{"formula": "ZrCuGa", "sg": "P6_3/mmc", "xc": "r2SCAN", "formation energy [eV/atom]": -0.40}
{"formula": "FeRhAl2", "sg": "P4/mmm", "xc": "r2SCAN", "formation energy [eV/atom]": -0.66}
{"formula": "Sr6AgGa", "sg": "I4/mmm", "xc": "r2SCAN", "formation energy [eV/atom]": -0.17}
{"formula": "MgTe2", "sg": "Pnnm", "xc": "r²SCAN+rVV10", "formation energy [eV/atom]": -0.67}
{"formula": "MgCrO3", "sg": "Pnma", "xc": "r²SCAN+U", "formation energy [eV/atom]": -2.39}
{"formula": "TaMoFe4", "sg": "P-3m1", "xc": "r2SCAN", "formation energy [eV/atom]": 0.02}
{"formula": "ZnBeS2", "sg": "Pmc21", "xc": "r2SCAN", "formation energy [eV/atom]": -1.08}
{"formula": "La2PtCuAs2O2", "sg": "P-4m2", "xc": "r2SCAN", "formation energy [eV/atom]": -2.00}
{"formula": "Zr3Ti2Sb3", "sg": "P63/mcm", "xc": "r2SCAN", "formation energy [eV/atom]": -0.72}
{"formula": "CuGe", "sg": "P63/mmc", "xc": "r2SCAN", "formation energy [eV/atom]": 0.12}
{"formula": "Sc3Fe2Ge4", "sg": "P-1", "xc": "r2SCAN", "formation energy [eV/atom]": -0.58}
{"formula": "Cs4GeS4", "sg": "P4_2/nmc", "xc": "r²SCAN+rVV10", "formation energy [eV/atom]": -1.27}
{"formula": "Hf3Rh2PdGaAl2", "sg": "Amm2", "xc": "r2SCAN", "formation energy [eV/atom]": -0.87}
{"formula": "M'-erbium orthotantalate", "xc": "r2SCAN", "formation energy [eV/atom]": -3.60}
{"formula": "Cs3AlGe2O7", "sg": "C2/c", "xc": "r2SCAN", "formation energy [eV/atom]": -2.23}
{"formula": "YMg4Rh5", "sg": "P4/mmm", "xc": "r2SCAN", "formation energy [eV/atom]": -0.54}